Simulation summary

We ran DFT (r2SCAN) on ordered Sr0.5Ca0.5Sn in #26 and found that its elastic stiffness constant C11 is 80.7 GPa, its elastic stiffness constant C12 is 21.5 GPa, its elastic stiffness constant C13 is 23.4 GPa, its elastic stiffness constant C22 is 64.1 GPa, its elastic stiffness constant C23 is 23.5 GPa and its elastic stiffness constant C33 is 59.6 GPa.

We ran DFT (r2SCAN) on In4 La5 Y2 in #10 and found that its elastic stiffness constant C46 is 6.4 GPa.

When C4 Hf3 Ta1 in #65 is calculated with DFT (r2SCAN), the elastic stiffness constant C11 is 549 GPa, the elastic stiffness constant C12 is 116 GPa, the elastic stiffness constant C13 is 141 GPa, the elastic stiffness constant C22 is 589 GPa, the elastic stiffness constant C23 is 115 GPa and the elastic stiffness constant C33 is 549 GPa.

We ran r2SCAN+rVV10 on Bi3 La1 Te6 in #11 and found that its elastic stiffness constant C46 is 3.7 GPa.